Relaxed structures from a DFT study of aniline adsorbed on β-Si3N4(0001) with 6.0 Si-H and 6.0 NH per nm²

They can include metastable forms and reference structures, such as a clean host or a free molecule. Learned potentials proposed many of the starting structures, and made any amorphous part.

A slab (C6H43N61Si45), relaxed in r2SCAN+rVV10 with the first 60 atoms held:
155
Lattice="13.1581 0 0 -6.5791 11.3953 0 0 0 29" pbc="T T F"
H 10.907 0.976 5
H 6.859 1.361 5
H 1.971 1.461 5
H 4.328 4.775 5
H 0.28 5.159 5
H 8.55 5.26 5
H -2.251 8.573 5
H 6.859 8.957 5
H 1.971 9.058 5
H 4.546 1.866 5.36
H -0.657 2.727 5.36
H 9.268 3.005 5.359
H -2.033 5.664 5.36
H 5.922 6.525 5.36
H 2.689 6.803 5.359
H 4.546 9.463 5.36
H -0.657 10.323 5.36
H -3.89 10.602 5.359
N 8.772 0 6.197
Si 10.487 0.212 6.197
Si 7.731 1.379 6.197
Si 1.52 2.207 6.197
N -0.203 2.392 6.197
N 4.609 2.426 6.197
N 8.752 2.779 6.197
N 2.193 3.798 6.197
Si 3.908 4.011 6.197
Si 1.152 5.177 6.197
Si 8.099 6.006 6.197
N -1.97 6.225 6.197
N 6.376 6.191 6.197
N 2.173 6.577 6.197
N -4.386 7.597 6.197
Si -2.672 7.809 6.197
Si 7.731 8.975 6.197
Si 1.52 9.804 6.197
N -0.203 9.989 6.197
N 4.609 10.023 6.197
N -4.406 10.375 6.197
N 4.386 0 7.649
N 10.985 1.02 7.649
N 1.97 1.372 7.649
N 6.782 1.406 7.649
Si 5.059 1.591 7.649
Si -1.152 2.42 7.649
Si 9.251 3.586 7.649
N -2.193 3.799 7.649
N 4.406 4.818 7.649
N 0.203 5.205 7.649
N 8.549 5.171 7.649
Si -1.52 5.389 7.649
Si 5.427 6.218 7.649
Si 2.672 7.384 7.649
N 4.386 7.597 7.649
N -2.173 8.617 7.649
N 1.97 8.969 7.649
N 6.782 9.003 7.649
Si 5.059 9.188 7.649
Si -1.152 10.017 7.649
Si -3.908 11.183 7.649
Si 10.488 0.2 9.094
Si 7.74 1.385 9.092
Si 1.51 2.211 9.094
N -0.219 2.392 9.103
N 4.615 2.414 9.104
N 8.761 2.791 9.103
N 2.192 3.799 9.112
Si 3.909 4 9.095
Si 1.161 5.184 9.094
Si 8.088 6.01 9.095
N -1.964 6.21 9.103
N 6.36 6.191 9.104
N 2.181 6.59 9.104
N -4.386 7.597 9.114
Si -2.669 7.798 9.094
Si 7.739 8.984 9.094
Si 1.508 9.807 9.095
N -0.219 9.987 9.103
N 4.616 10.009 9.104
N -4.399 10.389 9.102
N 2.194 11.394 9.111
N 10.964 1.019 10.534
N 1.982 1.389 10.533
N 6.792 1.386 10.525
N 4.381 4.821 10.536
N 0.213 5.185 10.534
N 8.56 5.189 10.535
N -2.19 8.614 10.534
N 1.976 8.986 10.538
N 6.792 8.984 10.535
Si 5.077 1.588 10.567
Si -1.162 2.404 10.567
Si 9.241 3.6 10.568
Si -1.503 5.386 10.566
Si 5.416 6.203 10.569
Si 2.661 7.401 10.57
Si 5.077 9.188 10.569
Si -1.161 10.003 10.569
Si -3.914 11.196 10.569
N 4.387 -0.001 10.673
N 10.964 3.796 10.682
N 4.385 7.598 10.686
Si 10.471 0.253 12.007
Si 7.693 1.347 12.003
Si 1.562 2.196 12.005
N -0.144 2.366 11.951
N 4.606 2.487 11.952
N 8.696 2.74 11.951
Si 3.901 4.045 12.009
Si 1.123 5.145 12.006
Si 8.139 5.997 12.007
N 6.433 6.163 11.954
N -1.977 6.283 11.951
N 2.118 6.54 11.954
Si -2.68 7.846 12.005
Si 7.71 8.955 12.004
Si 1.552 9.796 12.011
N -0.151 9.968 11.957
N 4.604 10.088 11.954
N -4.448 10.338 11.95
N 8.769 0 12.163
N 2.195 3.797 12.163
N -4.384 7.598 12.168
H 4.634 1.957 12.816
H -0.599 2.702 12.79
H 9.205 2.968 12.795
H -2.043 5.721 12.789
H 5.981 6.505 12.791
H 2.635 6.766 12.794
H 4.528 9.523 12.79
H -0.587 10.365 12.783
H -3.916 10.552 12.794
H 6.759 1.358 13.141
H 10.943 1.04 13.171
H 1.995 1.395 13.172
H 4.372 4.828 13.176
H 0.206 5.158 13.17
H 8.584 5.194 13.171
H -2.196 8.618 13.171
H 2.003 8.994 13.174
H 6.795 8.968 13.172
N -3.304 10.75 14.82
H -3.333 9.768 15.048
H -4.157 11.227 15.071
C 4.448 0.009 15.192
H 3.542 1.962 15.235
H -0.935 9.615 15.211
C 4.461 1.398 15.366
C -0.938 10.691 15.352
C 5.636 2.046 15.722
C 0.23 11.352 15.707
H 1.144 10.782 15.828
C 6.815 1.333 15.903
H 5.627 3.122 15.854
H 7.729 1.844 16.177

A slab (C6H43N61Si45), relaxed in r2SCAN+rVV10 with the first 60 atoms held:
155
Lattice="13.1581 0 0 -6.5791 11.3953 0 0 0 29" pbc="T T F"
H 10.907 0.976 5
H 6.859 1.361 5
H 1.971 1.461 5
H 4.328 4.775 5
H 0.28 5.159 5
H 8.55 5.26 5
H -2.251 8.573 5
H 6.859 8.957 5
H 1.971 9.058 5
H 4.546 1.866 5.36
H -0.657 2.727 5.36
H 9.268 3.005 5.359
H -2.033 5.664 5.36
H 5.922 6.525 5.36
H 2.689 6.803 5.359
H 4.546 9.463 5.36
H -0.657 10.323 5.36
H -3.89 10.602 5.359
N 8.772 0 6.197
Si 10.487 0.212 6.197
Si 7.731 1.379 6.197
Si 1.52 2.207 6.197
N -0.203 2.392 6.197
N 4.609 2.426 6.197
N 8.752 2.779 6.197
N 2.193 3.798 6.197
Si 3.908 4.011 6.197
Si 1.152 5.177 6.197
Si 8.099 6.006 6.197
N -1.97 6.225 6.197
N 6.376 6.191 6.197
N 2.173 6.577 6.197
N -4.386 7.597 6.197
Si -2.672 7.809 6.197
Si 7.731 8.975 6.197
Si 1.52 9.804 6.197
N -0.203 9.989 6.197
N 4.609 10.023 6.197
N -4.406 10.375 6.197
N 4.386 0 7.649
N 10.985 1.02 7.649
N 1.97 1.372 7.649
N 6.782 1.406 7.649
Si 5.059 1.591 7.649
Si -1.152 2.42 7.649
Si 9.251 3.586 7.649
N -2.193 3.799 7.649
N 4.406 4.818 7.649
N 0.203 5.205 7.649
N 8.549 5.171 7.649
Si -1.52 5.389 7.649
Si 5.427 6.218 7.649
Si 2.672 7.384 7.649
N 4.386 7.597 7.649
N -2.173 8.617 7.649
N 1.97 8.969 7.649
N 6.782 9.003 7.649
Si 5.059 9.188 7.649
Si -1.152 10.017 7.649
Si -3.908 11.183 7.649
N 8.772 -0.001 9.111
Si 10.488 0.2 9.094
Si 7.74 1.385 9.092
Si 1.509 2.211 9.092
N -0.218 2.393 9.102
N 4.616 2.413 9.104
N 8.761 2.791 9.102
N 2.193 3.799 9.114
Si 3.911 3.999 9.095
Si 1.161 5.185 9.094
Si 8.087 6.01 9.094
N -1.963 6.212 9.102
N 6.359 6.19 9.105
N 2.183 6.59 9.105
N -4.387 7.597 9.112
Si -2.67 7.799 9.094
Si 7.74 8.984 9.095
Si 1.508 9.808 9.096
N -0.219 9.989 9.105
N 4.617 10.009 9.105
N -4.399 10.389 9.104
N 10.963 1.019 10.533
N 1.98 1.389 10.531
N 6.793 1.389 10.529
N 4.385 4.816 10.538
N 0.214 5.185 10.534
N 8.558 5.189 10.534
N -2.194 8.616 10.532
N 1.979 8.988 10.537
N 6.795 8.988 10.538
Si 5.078 1.588 10.569
Si -1.165 2.405 10.563
Si 9.242 3.602 10.565
Si -1.502 5.387 10.565
Si 5.418 6.202 10.57
Si 2.663 7.403 10.569
Si 5.079 9.188 10.57
Si -1.161 10.002 10.572
Si -3.914 11.197 10.57
N 4.386 0 10.676
N -2.194 3.798 10.675
N 4.387 7.597 10.685
N -0.15 2.37 11.947
N 8.705 2.741 11.947
N -1.978 6.282 11.948
Si 10.473 0.253 12.007
Si 7.701 1.351 12.004
Si 1.553 2.197 11.998
N 4.602 2.481 11.958
Si 3.898 4.041 12.008
Si 1.122 5.149 12.007
Si 8.141 5.997 12.007
N 6.434 6.162 11.956
N 2.121 6.54 11.953
Si -2.679 7.847 12.005
Si 7.709 8.952 12.011
Si 1.552 9.796 12.012
N -0.152 9.965 11.96
N 4.606 10.089 11.954
N -4.449 10.343 11.96
N 8.771 0 12.16
N 2.192 3.797 12.172
N -4.385 7.598 12.162
H 4.549 1.916 12.799
H -0.607 2.693 12.79
H 9.211 2.975 12.791
H -2.03 5.727 12.792
H 5.987 6.525 12.788
H 2.62 6.782 12.799
H 4.547 9.531 12.796
H -0.609 10.268 12.814
H -3.916 10.559 12.796
H 10.945 1.041 13.169
H 1.983 1.39 13.158
H 6.785 1.38 13.155
H 4.369 4.829 13.175
H 0.207 5.164 13.172
H 8.587 5.195 13.169
H -2.197 8.623 13.161
H 2 8.995 13.175
H 6.79 8.963 13.174
H 2.63 2.679 14.876
H 4.139 3.351 15.136
H 2.188 0.296 15.243
C 3.264 0.184 15.312
H -3.389 9.444 15.307
C 4.073 1.33 15.372
N 3.51 2.596 15.361
C -2.746 10.316 15.357
C 5.457 1.163 15.496
H 6.094 2.04 15.544
H -0.928 9.166 15.493
C -1.367 10.156 15.466
C -0.565 11.288 15.542
H 0.512 11.187 15.625

A slab (C6H43N61Si45), relaxed in r2SCAN+rVV10 with the first 60 atoms held:
155
Lattice="13.1581 0 0 -6.5791 11.3953 0 0 0 29" pbc="T T F"
H 10.907 0.976 5
H 6.859 1.361 5
H 1.971 1.461 5
H 4.328 4.775 5
H 0.28 5.159 5
H 8.55 5.26 5
H -2.251 8.573 5
H 6.859 8.957 5
H 1.971 9.058 5
H 4.546 1.866 5.36
H -0.657 2.727 5.36
H 9.268 3.005 5.359
H -2.033 5.664 5.36
H 5.922 6.525 5.36
H 2.689 6.803 5.359
H 4.546 9.463 5.36
H -0.657 10.323 5.36
H -3.89 10.602 5.359
N 8.772 0 6.197
Si 10.487 0.212 6.197
Si 7.731 1.379 6.197
Si 1.52 2.207 6.197
N -0.203 2.392 6.197
N 4.609 2.426 6.197
N 8.752 2.779 6.197
N 2.193 3.798 6.197
Si 3.908 4.011 6.197
Si 1.152 5.177 6.197
Si 8.099 6.006 6.197
N -1.97 6.225 6.197
N 6.376 6.191 6.197
N 2.173 6.577 6.197
N -4.386 7.597 6.197
Si -2.672 7.809 6.197
Si 7.731 8.975 6.197
Si 1.52 9.804 6.197
N -0.203 9.989 6.197
N 4.609 10.023 6.197
N -4.406 10.375 6.197
N 4.386 0 7.649
N 10.985 1.02 7.649
N 1.97 1.372 7.649
N 6.782 1.406 7.649
Si 5.059 1.591 7.649
Si -1.152 2.42 7.649
Si 9.251 3.586 7.649
N -2.193 3.799 7.649
N 4.406 4.818 7.649
N 0.203 5.205 7.649
N 8.549 5.171 7.649
Si -1.52 5.389 7.649
Si 5.427 6.218 7.649
Si 2.672 7.384 7.649
N 4.386 7.597 7.649
N -2.173 8.617 7.649
N 1.97 8.969 7.649
N 6.782 9.003 7.649
Si 5.059 9.188 7.649
Si -1.152 10.017 7.649
Si -3.908 11.183 7.649
N 8.771 0 9.111
Si 10.487 0.202 9.092
Si 7.739 1.388 9.095
Si 1.509 2.211 9.095
N -0.218 2.394 9.104
N 4.617 2.413 9.104
N 8.758 2.793 9.103
N 2.193 3.799 9.112
Si 3.909 3.999 9.094
Si 1.159 5.184 9.094
Si 8.088 6.01 9.094
N -1.963 6.212 9.102
N 6.36 6.192 9.103
N 2.181 6.59 9.103
N -4.386 7.597 9.114
Si -2.669 7.798 9.094
Si 7.74 8.983 9.095
Si 1.508 9.809 9.094
N -0.219 9.99 9.104
N 4.615 10.01 9.103
N -4.398 10.389 9.104
N 10.962 1.022 10.526
N 1.983 1.392 10.536
N 6.794 1.392 10.538
N 4.384 4.82 10.534
N 0.212 5.186 10.533
N 8.556 5.187 10.534
N -2.196 8.62 10.534
N 1.979 8.988 10.534
N 6.792 8.985 10.535
Si 5.079 1.592 10.57
Si -1.163 2.406 10.568
Si 9.243 3.601 10.57
Si -1.505 5.388 10.569
Si 5.416 6.205 10.566
Si 2.662 7.401 10.567
Si 5.076 9.189 10.568
Si -1.161 10.002 10.569
Si -3.916 11.2 10.569
N 4.387 0.002 10.686
N 10.964 3.798 10.674
N 4.385 7.599 10.683
N -1.98 6.282 11.949
Si 10.478 0.261 12.003
Si 7.707 1.355 12.011
Si 1.552 2.197 12.009
N -0.15 2.365 11.954
N 4.605 2.493 11.954
N 8.707 2.745 11.958
Si 3.893 4.052 12.007
Si 1.12 5.147 12.005
Si 8.136 5.995 12.005
N 6.431 6.168 11.951
N 2.12 6.539 11.951
Si -2.679 7.84 12.003
Si 7.702 8.946 12.007
Si 1.562 9.798 12.007
N -0.145 9.961 11.954
N 4.603 10.091 11.951
N -4.459 10.34 11.954
N 8.773 0.003 12.163
N 2.191 3.798 12.164
N -4.386 7.596 12.168
H 4.54 1.932 12.793
H -0.621 2.62 12.815
H 9.259 2.932 12.788
H -2.051 5.726 12.801
H 5.976 6.506 12.789
H 2.64 6.764 12.789
H 4.547 9.536 12.795
H -0.596 10.31 12.789
H -3.938 10.562 12.791
H 10.954 1.061 13.143
H 1.996 1.398 13.176
H 6.787 1.366 13.174
H 4.363 4.84 13.17
H 0.208 5.172 13.171
H 8.563 5.191 13.169
H -2.21 8.624 13.172
H 2.007 8.995 13.17
H 6.785 8.961 13.171
N -2.21 5.205 14.844
H -3.036 5.742 15.058
H -1.362 5.683 15.106
H 8.739 3.776 15.196
C 10.889 3.861 15.208
C 9.655 3.215 15.348
H -0.132 3.614 15.279
C -1.094 3.123 15.394
C 11.999 1.781 15.742
C 9.605 1.871 15.693
H 8.64 1.389 15.798
C 10.772 1.147 15.901
H -0.239 1.227 15.884
H 10.727 0.098 16.167

A slab (C6H43N61Si45), relaxed in r2SCAN+rVV10 with the first 60 atoms held:
155
Lattice="13.1581 0 0 -6.5791 11.3953 0 0 0 29" pbc="T T F"
H 10.907 0.976 5
H 6.859 1.361 5
H 1.971 1.461 5
H 4.328 4.775 5
H 0.28 5.159 5
H 8.55 5.26 5
H -2.251 8.573 5
H 6.859 8.957 5
H 1.971 9.058 5
H 4.546 1.866 5.36
H -0.657 2.727 5.36
H 9.268 3.005 5.359
H -2.033 5.664 5.36
H 5.922 6.525 5.36
H 2.689 6.803 5.359
H 4.546 9.463 5.36
H -0.657 10.323 5.36
H -3.89 10.602 5.359
N 8.772 0 6.197
Si 10.487 0.212 6.197
Si 7.731 1.379 6.197
Si 1.52 2.207 6.197
N -0.203 2.392 6.197
N 4.609 2.426 6.197
N 8.752 2.779 6.197
N 2.193 3.798 6.197
Si 3.908 4.011 6.197
Si 1.152 5.177 6.197
Si 8.099 6.006 6.197
N -1.97 6.225 6.197
N 6.376 6.191 6.197
N 2.173 6.577 6.197
N -4.386 7.597 6.197
Si -2.672 7.809 6.197
Si 7.731 8.975 6.197
Si 1.52 9.804 6.197
N -0.203 9.989 6.197
N 4.609 10.023 6.197
N -4.406 10.375 6.197
N 4.386 0 7.649
N 10.985 1.02 7.649
N 1.97 1.372 7.649
N 6.782 1.406 7.649
Si 5.059 1.591 7.649
Si -1.152 2.42 7.649
Si 9.251 3.586 7.649
N -2.193 3.799 7.649
N 4.406 4.818 7.649
N 0.203 5.205 7.649
N 8.549 5.171 7.649
Si -1.52 5.389 7.649
Si 5.427 6.218 7.649
Si 2.672 7.384 7.649
N 4.386 7.597 7.649
N -2.173 8.617 7.649
N 1.97 8.969 7.649
N 6.782 9.003 7.649
Si 5.059 9.188 7.649
Si -1.152 10.017 7.649
Si -3.908 11.183 7.649
N 8.773 0.001 9.112
Si 10.49 0.201 9.096
Si 7.741 1.387 9.093
Si 1.509 2.212 9.094
N -0.22 2.394 9.105
N 4.615 2.412 9.102
N 8.761 2.792 9.105
N 2.192 3.799 9.113
Si 3.909 4 9.093
Si 1.161 5.186 9.095
Si 8.087 6.01 9.095
N -1.962 6.21 9.105
N 6.36 6.191 9.104
N 2.181 6.59 9.104
N -4.386 7.597 9.112
Si -2.669 7.797 9.094
Si 7.739 8.983 9.094
Si 1.509 9.809 9.091
N -0.219 9.99 9.102
N 4.617 10.01 9.105
N -4.398 10.388 9.103
N 10.965 1.018 10.538
N 1.982 1.391 10.534
N 6.794 1.389 10.533
N 4.387 4.817 10.53
N 0.217 5.194 10.54
N 8.557 5.191 10.538
N -2.191 8.614 10.535
N 1.976 8.985 10.528
N 6.793 8.987 10.533
Si 5.078 1.587 10.564
Si -1.162 2.404 10.57
Si 9.241 3.605 10.569
Si -1.5 5.39 10.571
Si 5.418 6.204 10.571
Si 2.665 7.401 10.569
Si 5.077 9.187 10.572
Si -1.162 10.001 10.564
Si -3.915 11.199 10.566
N -2.193 3.8 10.686
N 4.386 7.597 10.677
N -2.192 11.393 10.676
N 4.601 2.481 11.947
N -4.452 10.339 11.949
Si 10.478 0.245 12.011
Si 7.703 1.352 12.006
Si 1.562 2.199 12.007
N -0.144 2.367 11.954
N 8.698 2.746 11.954
Si 3.904 4.046 12.003
Si 1.135 5.154 12.009
Si 8.129 5.999 12.011
N 6.426 6.17 11.96
N -1.974 6.289 11.958
N 2.134 6.545 11.961
Si -2.685 7.85 12.008
Si 7.701 8.95 12.008
Si 1.559 9.798 11.996
N -0.148 9.968 11.95
N 4.598 10.078 11.959
N 8.772 0.002 12.162
N 2.197 3.8 12.164
N -4.388 7.598 12.162
H 4.55 1.927 12.791
H -0.6 2.686 12.798
H 9.21 2.974 12.796
H -2.078 5.715 12.785
H 5.973 6.508 12.803
H 2.694 6.737 12.786
H 4.528 9.514 12.8
H -0.594 10.347 12.775
H -3.949 10.576 12.794
H 2.002 8.99 13.145
H 10.948 1.033 13.175
H 2.006 1.397 13.171
H 6.785 1.363 13.168
H 4.388 4.822 13.155
H 0.222 5.171 13.181
H 8.58 5.198 13.173
H -2.212 8.638 13.17
H 6.788 8.979 13.166
H 0.991 8.377 15
H 0.957 6.714 15.068
H 5.389 5.336 15.423
H 2.929 5.38 15.378
C 3.487 6.311 15.384
C 4.876 6.291 15.41
C 2.794 7.526 15.368
C 5.606 7.473 15.407
H 6.688 7.454 15.422
N 1.409 7.552 15.402
C 3.534 8.719 15.369
C 4.92 8.686 15.386
H 5.472 9.619 15.382
H 3.012 9.67 15.363
